According to HSE06, Bi2CoMnO6 (space group R3, no. 146) has a mean atomic volume of 12.0 Å^3/atom.